Simulation summary

Task: estimate the r²SCAN result for tetragonal TaTiV2Si2 (P4mm, tetragonal) (remark: doubtful).
Answer: energy of mixing from TaVSi and TiVSi in the P4/nmm structure -18.22 meV/atom

Task: estimate the PBEsol result for tetragonal Ta3TiV4Si4 (I4mm, tetragonal) (remark: doubtful).
Answer: energy of mixing from TaVSi and TiVSi in the P4/nmm structure -13.28 meV/atom